According to DFT-r2SCAN, Y8Sc23CrO48 (No. 3) has a density of 4.24 g/cm³, an energy above competing phases of 45 meV/atom and a cohesive energy of 7.09 eV/atom.